DFT results

Crystal & System & Functional & Remark & Energy threshold for recoil-induced ejection (E$_{thr}$) [eV] & Threshold recoil energy divided by the unrelaxed removal energy \\
\hline
H-passivated Si(100)-2×1 (one H on every dimer atom) after H-to-I exchange at an areal density of 5.1 nm⁻² & recoil ejection of I from the surface, kick along the outward normal to the I atom, which has 1 I-Si bond to the surface and is outermost, 1.18 nm² cell at 0 K & r2SCAN molecular dynamics & this method missed its lab check on differences between elements' cohesive energies & 4.00 & 1.38 \\
reconstructed m-HfO$_2$(001) with S_O substitutions at 2.8 nm⁻², introduced after reconstruction of the bare surface & recoil ejection of S from the surface, kick along the outward normal to the S atom, which has 2 S-Hf bonds to the surface and is outermost, 1.06 nm² cell at 0 K & r2SCAN molecular dynamics & not checked against measurements & 8.40 & 1.06 \\